crystal & space group & system & theory & result \\
\hline
SrPdZn3 & I4mm & - & PET-OMat-S (machine-learned potential) & volume per atom 20.8 A^3/atom \\
FeSi-type ruthenium monosilicide & - & +0.5% uniaxial strain along [110] & hybrid DFT (HSE06) & lowest zone-center optical phonon frequency (negative if imaginary) 177.2 cm^-1 \\